Calculated properties

r2SCAN meta-GGA predicts that RhCrAs₂ (space group Pmn2₁) has a Cr 3d partial density of states at the Fermi level per eV per Cr atom of 0.52, a Rh 4d partial density of states at the Fermi level per eV per Rh atom of 0.48, an As 4s partial density of states at the Fermi level per eV per As atom of 0.045 and an As 4p partial density of states at the Fermi level per eV per As atom of 0.18.